| Compound | Space group | Theory | Photon energy at which the direct absorption coefficient reaches 1 μm⁻¹ [eV] | Calculated offset of the absorption onset above the band gap [eV] | Photon energy at which the direct absorption coefficient reaches 10 μm⁻¹ [eV] | Coefficient of direct absorption for 589 nm light [per μm] | Ideal solar cell efficiency for a 0.5 μm thick absorber with direct absorption only [%] |
|---|---|---|---|---|---|---|---|
| C17H20F2N4O3S | P1 | r2SCAN+rVV10 shifted to the HSE06 gap | 4.62 | 0.40 | 5.54 | 0.00 | 0.0 |